## rhombohedral Na2O6SiTe (space group R3, No. 146)
r2SCAN results
shear modulus: 56 GPa
Young's modulus E: 143 GPa

## triclinic zinc hydroxyphosphate (space group P-1, No. 2)
r²SCAN+rVV10 results
shear modulus: 37 GPa
Young's modulus E: 95 GPa

## Li3Pb (space group Fm-3m)
r2SCAN results
shear modulus: 18 GPa
Young's modulus E: 45 GPa

## orthorhombic NiSi2Tb (space group Cmcm, No. 63)
r2SCAN results
shear modulus: 74 GPa
Young's modulus E: 187 GPa

## CoTe2 (space group P-3m1)
r²SCAN+rVV10 results
shear modulus: 25 GPa
Young's modulus E: 65 GPa

## Rb2CuTaTe4 (space group Fddd)
r²SCAN+rVV10 results
shear modulus: 6 GPa
Young's modulus E: 16 GPa

## orthorhombic GeO3Tl2 (space group Cmc2_1, No. 36)
r2SCAN results
shear modulus: 14 GPa
Young's modulus E: 33 GPa

## V6CoPd (space group Pm-3)
r2SCAN results
shear modulus: 101 GPa
Young's modulus E: 261 GPa